DFT results

r²SCAN predicts that the (100) facet of Hf<sub>4</sub>PtCd (C2/m) (11.5-Å-thick slab) (remark: doubtful: it includes the strain energy of another functional's geometry) has a surface energy σ of 2.68 J/m2.